Within DFT (r2SCAN), Cd3SnS2Te2 (space group No. 123) (at p = 1 GPa) is found to have a ΔV/V0 of -1.702 %.
ZrTe2 (space group No. 164) (at p = 6 GPa) was studied in PBE+D3(BJ), where its ΔV/V0 equals -11.24 %.
Within DFT (r2SCAN), Si7Ge3Sn4 (space group No. 160) (at p = 1.5 GPa) is found to have a ΔV/V0 of -2.111 %.
Within DFT (PBEsol), K2NaBiF6 (space group P4/mmm) (at 6 GPa) is found to have a ΔV/V0 of -11.74 %.
HfO2 (space group No. 137) (at p = 20 GPa) was studied in DFT (PBE), where its ΔV/V0 equals -8.537 %.
Na2NbNO6 (space group No. 155) (at p = 2.5 GPa) was studied in DFT (PBEsol), where its ΔV/V0 equals -8.795 %.
Ru (at p = 4 GPa) was studied in DFT (PBEsol), where its ΔV/V0 equals -1.108 %.
CdSnO2 (space group No. 129) (at p = 1.5 GPa) was studied in rVV10, where its ΔV/V0 equals -3.889 %.
TiYO3 (space group No. 156) (at p = 10 GPa) was studied in DFT (PBE), where its ΔV/V0 equals -6.665 %.
HfZrSe4 (space group P-4m2) (at 1 GPa) was studied in DFT (PBEsol), where its ΔV/V0 equals -1.115 %.
YTaO4 (space group No. 115) (at p = 7.5 GPa) was studied in DFT (PBEsol), where its ΔV/V0 equals -3.623 %.
Bi2Sr2MgCu2O8 (space group No. 139) (at p = 6 GPa) was studied in PBE+D3(BJ), where its ΔV/V0 equals -5.510 %.
Within DFT (PBE), BaTi2SnS6 (space group No. 123) (at p = 0.5 GPa) is found to have a ΔV/V0 of -0.656 %.
ZrC (space group No. 194) (at p = 5 GPa) was studied in DFT (r2SCAN), where its ΔV/V0 equals -2.100 %.
Within rev-vdW-DF2, PbTiCSn (space group P3m1) (at 4 GPa) is found to have a ΔV/V0 of -5.047 %.
InGa5P3As3 (space group No. 156) (at p = 3 GPa) was studied in DFT (PBE), where its ΔV/V0 equals -4.091 %.
MoReSe3Te (space group No. 156) (at p = 1.5 GPa) was studied in rev-vdW-DF2, where its ΔV/V0 equals -3.712 %.
Within DFT (PBEsol), Pb3Ti2SiO9 (space group No. 123) (at p = 2.5 GPa) is found to have a ΔV/V0 of -1.238 %.
Within PBE+D3(BJ), AlBP2 (space group No. 164) (at p = 0.5 GPa) is found to have a ΔV/V0 of -0.509 %.
Within DFT (PBEsol), PbSnO2Se (space group I4mm) (at 9 GPa) is found to have a ΔV/V0 of -9.826 %.
Within DFT (PBE), SrAl2HfO6 (space group No. 123) (at p = 1.5 GPa) is found to have a ΔV/V0 of -0.757 %.
Within r2SCAN+D3(BJ), Cu2ZnSnO4 (space group P4mm) (at 4.5 GPa) is found to have a ΔV/V0 of -10.77 %.
Li2OsFeN6 (space group No. 148) (at p = 8 GPa) was studied in DFT (PBE), where its ΔV/V0 equals -5.537 %.
InScO3 (space group No. 161) (at p = 10 GPa) was studied in DFT (PBEsol), where its ΔV/V0 equals -5.100 %.
LaRu3Pb2 (space group P6/mmm) (at 6 GPa) was studied in DFT (PBEsol), where its ΔV/V0 equals -3.950 %.
Within DFT (PBE), HgPSe2 (space group No. 166) (at p = 1 GPa) is found to have a ΔV/V0 of -1.684 %.
Within DFT (PBE), In2GaAlN4 (space group No. 156) (at p = 6 GPa) is found to have a ΔV/V0 of -3.754 %.
RuCo2Si6 (space group P-3m1) (at 10 GPa) was studied in DFT (PBE), where its ΔV/V0 equals -4.947 %.
Si3CSn2 (space group No. 156) (at p = 2 GPa) was studied in DFT (PBEsol), where its ΔV/V0 equals -3.067 %.
GaBNAs (space group No. 156) (at p = 1.5 GPa) was studied in rev-vdW-DF2, where its ΔV/V0 equals -3.437 %.
Mg4Ga2O7 (space group P63/mmc) (at 16 GPa) was studied in DFT (PBEsol), where its ΔV/V0 equals -8.598 %.
Within DFT (PBEsol), stishovite (SiO2) (at p = 8 GPa) is found to have a ΔV/V0 of -2.562 %.